Formula  Space group  Functional  Bulk modulus [GPa]
BaV10O15  Cmce  r²SCAN+U  175